At the r²SCAN level, rhombohedral Pt$_2$Bi$_3$ intermetallic (space group R$\bar{3}$) shows an elastic shear modulus of 25 GPa and a Young's modulus of 67 GPa.
At the PBEsol level, tetragonal Th$_2$Ru$_2$In intermetallic (space group P4/mbm) shows an elastic shear modulus of 24 GPa and a Young's modulus of 67 GPa.
At the HSE06 level, triclinic Hf$_2$ON$_2$ (space group P1) shows a theoretical E$_{gap}$ of 3.1 eV.
According to r²SCAN+rVV10, a (110) slab of monoclinic Rb$_5$Ce$_2$GdS$_8$ (rubidium cerium gadolinium sulfide) (space group C2/m) has a surface energy per unit area of 0.6 J/m2.
According to r²SCAN, monoclinic Co$_{15}$IrPt$_{56}$ intermetallic (space group C2/m) has a theoretical density of 18.94 g/cc, an energy above the convex hull of competing phases of 6 meV/atom, an E$_{coh}$ per atom of 5.61 eV atom⁻¹ and a density of states at the Fermi energy of 0.88 per eV per atom.
According to r²SCAN, tetragonal Nd$_4$Si$_2$O$_7$Te$_2$S (space group I4$_1$/amd) has an elastic shear modulus of 50 GPa and a Young's modulus of 129 GPa.
According to r²SCAN, orthorhombic AgMg$_2$InS$_4$ (silver magnesium indium sulfide) (space group Pmn2$_1$) has a heat of formation of -1.1 eV atom⁻¹.
At the r²SCAN level, orthorhombic Pd$_{13}$Tl$_2$ intermetallic (space group Fmmm) shows a V/N of 16 Å3/atom.
According to r²SCAN+U+rVV10, a (011) slab of monoclinic CuCrO$_4$ (copper chromium oxide) (space group P2$_1$/m) has a surface energy per unit area of 0.6 J/m2.
At the RPBE level, a (210) slab of orthorhombic YbAgGa$_2$ intermetallic (space group Pnma) shows an adsorption energy of atomic hydrogen at the GGA-RPBE level of -0.15 eV.
At the HSE06 level, SiC (space group Pnnm) shows a theoretical E$_{gap}$ of 3.2 eV. In experiments on SiC (4H, P63mc), the band gap is 3.23 eV (indirect).
At the r²SCAN level, the (321) surface of CaPt12Zn3 (space group Im-3m) shows a surface energy per unit area of 1.7 J/m2.